Computed values

Formula & Symmetry & System & Theory & Magnetic moment per atom [μ_B/atom] \\
\hline
MnPdAl2 & P4/mmm & (110) surface, 8.0 Å film & DFT (PBEsol) & 0.68 \\
bcc Fe & Im$\bar{3}$m & (110) face, 7.9 Å film & r2SCAN meta-GGA & 2.76 \\